Calculated properties

1. Pd3Ti2Mg (space group P4/mmm): PET-OMat-S (machine-learned potential) shear modulus (Hill average) 41.63 GPa, Young's modulus (Hill average) 112.0 GPa, elastic constant C11 152.6 GPa, elastic constant C12 99.12 GPa, elastic constant C13 104.1 GPa, elastic constant C33 169.6 GPa
2. ordered Ga0.5Al1.5NSb (space group P3m1): r2SCAN meta-GGA density of states within about 0.2 eV of the Fermi level 0.212 states/eV per atom
3. Al2InAs2Sb (space group Pm), keeping the GaAl2As2Sb lattice: MACE-MPA-0 (machine-learned potential) (remark: without LO-TO splitting) top optical phonon 368 cm-1
4. LiNa2AsSe4 (space group I-4): HSE06 hybrid DFT theoretical band gap 1.90 eV
5. SnAuAg4 (space group C2), uniaxially strained by -1.2% along [001]: r2SCAN meta-GGA longest distance from Ag to its first shell of neighbours 3.005 Å, mean transverse strain 0.459 %
6. HgCd5Se3Te3 (space group P3m1): Stillinger-Weber (force field) shear modulus (Hill average) 22.92 GPa, Young's modulus (Hill average) 59.19 GPa, elastic constant C11 78.73 GPa, elastic constant C12 32.59 GPa, elastic constant C13 29.65 GPa, elastic constant C33 84.27 GPa
7. ordered Hg0.5Zn0.5S0.5Se0.5 (space group P3m1), (0001)-plane biaxial strain: +2%: Stillinger-Weber (force field) energy relative to the unstrained cell 6.745 meV/atom, mean in-plane stress, positive in tension 2.286 GPa
8. Ge2SiN4 (space group Fd-3m), (111)-plane biaxial strain: +3%: r2SCAN meta-GGA energy relative to the unstrained cell 34.37 meV/atom, mean in-plane stress, positive in tension 18.49 GPa
9. SnAl3Ru4 (space group Pmmm): LAK energy of formation -0.56 eV/atom
10. Cs2Ac2SeS3 (space group Pm): DFT (PBEsol) theoretical smallest direct gap 2.400 eV
11. ZnSc2Si2 (space group P4/mbm): r2SCAN meta-GGA phonon-limited resistivity at 300 K 23.8 μΩ cm
12. monoclinic WMgO4, (001)-plane biaxial strain: +2%: optB88-vdW theoretical smallest direct gap 3.584 eV; vs lab value: unstrained WMgO4 (wolframite, P2/c): band gap = 4.06 eV (direct, optical absorption)
13. Ba2AsTaO6 (space group Fm-3m): DFT (PBEsol) hole mass (harmonic mean over directions) 0.329 m_e, shear modulus (Hill average) 76.02 GPa, Young's modulus (Hill average) 195.5 GPa, Poisson's ratio (Hill average) 0.286, longitudinal speed of sound in a polycrystal 5.849 km/s
14. Ti2ZrYP2 (space group I4mm), keeping the ScZrTi2P2 lattice: PET-OMat-S (machine-learned potential) (remark: without LO-TO splitting) top optical phonon 363 cm-1
15. Ca4Bi2O (space group I4/mmm): BLYP lowest optical phonon at the zone centre (negative if imaginary) -42.80 cm⁻¹
16. TlRb4F5 (space group I4): PET-MAD-S 1.6 (machine-learned potential) shear modulus (Hill average) 12.67 GPa, Young's modulus (Hill average) 33.33 GPa, elastic constant C11 57.05 GPa, elastic constant C12 18.21 GPa, elastic constant C13 15.38 GPa, elastic constant C33 59.67 GPa